Simulation summary

| Formula | Symmetry | Functional | Bulk modulus K [GPa] |
|---|---|---|---|
| Zr5SiSb2 | I4/mcm, tetragonal | r²SCAN | 123 |
| Ni2SnSb | Pmmn, orthorhombic | r²SCAN | 128 |
| Sc4AuZn3 | P4/mmm | r²SCAN | 90 |
| LaMn2PN | Cmcm, orthorhombic | r²SCAN | 108 |
| La2PtAl6Ge4 | R-3m, rhombohedral | r²SCAN | 84 |
| TiF4 | C2/c, monoclinic | r2SCAN+rVV10 | 20 |
| Hf2RhAu3 | P4mm, tetragonal | r²SCAN | 180 |
| ZrCl | R-3m, rhombohedral | r2SCAN+rVV10 | 44 |
| Ca4Ir7Sb6 | Im-3m, cubic | r²SCAN | 131 |
| CsNdHgSe3 | Cmcm, orthorhombic | r2SCAN+rVV10 | 26 |
| MoMnRh2 | I4/mmm, tetragonal | r²SCAN | 219 |
| ordered In0.5Al0.5F3 | C2/m, monoclinic | r2SCAN+rVV10 | 61 |